r2SCAN meta-GGA run on monoclinic Hf4S [P2/c] finished: spread of the superconducting gap over the Fermi surface in r2SCAN = 45 %, coherence length without defects in r2SCAN = 312 nm, London penetration depth without defects in r2SCAN = 93 nm, product of λ and the phonons' mean square energy = 105 meV², logarithmic mean energy of the phonons that couple in r2SCAN = 11.0 meV